Calculated properties

According to HISS, Be2Zr (space group P6/mmm) has a density of states within about 0.2 eV of the Fermi level of 0.437 states/eV per atom and a mean Fermi velocity of 6.123 10⁵ m/s. According to HLE17, a thin film exposing the (111) face of Cu<sub>2</sub>P (ca. 12 Å thick, outermost copper exchanged for iridium) has a density of states within about 0.2 eV of the Fermi level of 0.485 states/eV per atom. According to r²SCAN, the (0001) Cr<sub>3</sub>N<sub>2</sub> surface (space group R-3c, No. 167) (t<sub>film</sub> = 9.4 Å) has a density of states within about 0.2 eV of the Fermi level of 0.821 states/eV per atom. According to r²SCAN, a thin film exposing the (10-10) face of Mg<sub>3</sub>Y<sub>3</sub>Pd<sub>2</sub>Au (approximately 13 Å thick, indexed in the unit cell of the ordered structure) has a density of states within about 0.2 eV of the Fermi level of 0.819 states/eV per atom. According to HSE, the (100) surface of Sc2RuZn4 (space group P4/nmm) (13.4 Å film) has a density of states within about 0.2 eV of the Fermi level of 0.177 states/eV per atom. At the r²SCAN level, the (110) Zr<sub>5</sub>Mo surface (space group P4/mmm, No. 123) (t<sub>film</sub> = 7.0 Å) shows a density of states within about 0.2 eV of the Fermi level of 1.472 states/eV per atom. At the HSE12s level, the (100) Fe<sub>4</sub>Pt<sub>3</sub>Pd<sub>2</sub> surface (space group C2/m, No. 12) (t<sub>film</sub> = 8.0 Å) shows a density of states within about 0.2 eV of the Fermi level of 0.306 states/eV per atom and a largest spin moment on one atom of 3.667 μB. According to HSEsol+SOC, the (100) Ir<sub>2</sub>Pt surface (space group I4/mmm, No. 139) (t<sub>film</sub> = 9.6 Å) has a density of states within about 0.2 eV of the Fermi level of 0.829 states/eV per atom. At the GGA-PBEsol level, YRhZn (space group P-62m, No. 189) shows a density of states within about 0.2 eV of the Fermi level of 0.526 states/eV per atom, a shear modulus (Hill average) of 35.98 GPa, a Young's modulus (Hill average) of 97.51 GPa, an elastic constant C11 of 153.7 GPa, an elastic constant C12 of 78.82 GPa and an elastic constant C13 of 102.1 GPa. According to SG4, the (110) Hf<sub>2</sub>TaAu surface (space group P4/mmm, No. 123) (t<sub>film</sub> = 9.5 Å) has a density of states within about 0.2 eV of the Fermi level of 0.732 states/eV per atom. According to PBEsol+SOC, SmAgPb (space group P63mc) (remark: doubtful) has a density of states within about 0.2 eV of the Fermi level of 3.410 states/eV per atom. According to r²SCAN, TaAlSi (space group P3<sub>2</sub>12, No. 153) has a density of states within about 0.2 eV of the Fermi level of 0.388 states/eV per atom.